First-principles data

Task: estimate the DFT (PBEsol) result for Rh$_2$Ta in I4$_1$/amd.
Answer: formation energy from the elements -0.60 eV/atom

Q: What does r2SCAN meta-GGA give for CoGeNi in P$\bar{6}$2m?
A: The formation energy from the elements is -0.03 eV/atom.

Task: estimate the r2SCAN meta-GGA result for Ir$_2$V$_5$Zr in P$\bar{4}$m2.
Answer: formation energy from the elements -0.46 eV/atom

Q: What does DFT (PBEsol) give for AgAs$_3$Ge$_2$ in Cc?
A: The formation energy from the elements is 0.06 eV/atom.

Task: estimate the rVV10 result for HfS$_6$TiZr in Cm.
Answer: formation energy from the elements -1.60 eV/atom

Q: What does r2SCAN meta-GGA give for AsGaIn$_3$Sb$_3$ in R3m?
A: The formation energy from the elements is -0.25 eV/atom.

Q: What does PET-OMat-S (machine-learned potential) give for Cr$_9$Mo$_4$ in R$\bar{3}$m?
A: The formation energy from the elements is 0.11 eV/atom.

Q: What does optPBE-vdW give for B$_6$Co$_{21}$Ga$_2$ in Fm$\bar{3}$m (remark: doubtful: it includes the strain energy of another functional's geometry)?
A: The formation energy from the elements is -0.17 eV/atom.

Task: estimate the rVV10 result for STe$_3$Ti$_2$ in Pm.
Answer: formation energy from the elements -0.85 eV/atom

Task: estimate the PET-OMat-S (machine-learned potential) result for V4Co5Pd in Cm.
Answer: formation energy from the elements -0.10 eV/atom

Task: estimate the PET-OMat-S+D3(BJ) (machine-learned potential) result for Al$_2$CuISe$_3$ in Cm.
Answer: formation energy from the elements -0.69 eV/atom

Task: estimate the HSE06 hybrid DFT result for InRh$_4$Se$_8$ in F$\bar{4}$3m (remark: doubtful: it includes the strain energy of another functional's geometry).
Answer: formation energy from the elements -0.62 eV/atom